## monoclinic MgCd₂ZnTe₄ in Cm, monoclinic, +1% uniaxial strain along [001], other dimensions held
GGA-PBE results
nearest-neighbor distance averaged over all atoms: 2.770 angstrom
shortest center-to-vertex distance in the Zn coordination polyhedron: 2.687 angstrom
longest Zn–neighbour distance in the first coordination sphere: 2.742 angstrom

## Sc6InN7 in C2/m, +4.5% shear strain between [010] and [100]
GGA-PBE results
nearest-neighbor distance averaged over all atoms: 2.213 angstrom
shortest center-to-vertex distance in the In coordination polyhedron: 2.268 angstrom
longest In–neighbour distance in the first coordination sphere: 2.362 angstrom

## rhombohedral In₂TeSe in R3m, rhombohedral, -4.5% biaxial strain in the (0001) plane, other dimensions held
PBE+D3(BJ) results
nearest-neighbor distance averaged over all atoms: 2.710 angstrom
shortest center-to-vertex distance in the Te coordination polyhedron: 2.786 angstrom
longest Te–neighbour distance in the first coordination sphere: 2.786 angstrom

## rhombohedral Zn₂ZrTiO₆ in R3, rhombohedral, on the lattice of Ni2ZrTiO6
GGA-PBE results
nearest-neighbor distance averaged over all atoms: 1.964 angstrom
average nearest-neighbor distance at the 6-coordinate Zn site: 2.136 angstrom

## triclinic Pd₃PtSe₄S₄ in P-1, triclinic, +3% biaxial strain in the (001) plane, other dimensions held
GGA-PBEsol results
nearest-neighbor distance averaged over all atoms: 2.313 angstrom
shortest center-to-vertex distance in the S coordination polyhedron: 2.127 angstrom
longest S–neighbour distance in the first coordination sphere: 2.412 angstrom

## tetragonal KMgSb in P4/nmm, tetragonal, on the lattice of KMgBi
r²SCAN results
nearest-neighbor distance averaged over all atoms: 3.196 angstrom
average nearest-neighbor distance at the 4-coordinate Sb site: 2.947 angstrom

## orthorhombic FeNi₃ in Pmmm, orthorhombic, on the lattice of PdNi3
GGA-PBE results
nearest-neighbor distance averaged over all atoms: 2.556 angstrom
average nearest-neighbor distance at the 12-coordinate Fe site: 2.584 angstrom

## monoclinic InSc₄AlSb₆ in Cm, monoclinic, on the lattice of InGa4AlSb6
GGA-PBE results
nearest-neighbor distance averaged over all atoms: 2.956 angstrom
average nearest-neighbor distance at the 4-coordinate Sc site: 3.016 angstrom

## BiSb₃S₆, 2D sheet
DFT-LDA results
nearest-neighbor distance averaged over all atoms: 2.652 angstrom
thickness t measured between outermost atomic centres: 6.494 angstrom
lattice parameter a: 3.867 angstrom
lattice parameter b: 6.733 angstrom
average distance from the S site to its first coordination shell: 2.766 angstrom

## hexagonal Hf₃Si₃N₈ in P-6, hexagonal, on the lattice of Ge3Si3N8
GGA-PBE results
nearest-neighbor distance averaged over all atoms: 1.785 angstrom
average nearest-neighbor distance at the 4-coordinate Hf site: 2.018 angstrom

## ZrSi2O6 in C222, +3.6% biaxial strain in the (001) plane, other dimensions held
r²SCAN results
nearest-neighbor distance averaged over all atoms: 1.681 angstrom
shortest center-to-vertex distance in the Zr coordination polyhedron: 1.988 angstrom
longest Zr–neighbour distance in the first coordination sphere: 1.988 angstrom

## trigonal InGaN₂ in P3m1, trigonal, +3.6% shear strain between [0001] and [1-100]
GGA-PBEsol results
nearest-neighbor distance averaged over all atoms: 1.991 angstrom
shortest center-to-vertex distance in the N coordination polyhedron: 1.923 angstrom
longest N–neighbour distance in the first coordination sphere: 2.172 angstrom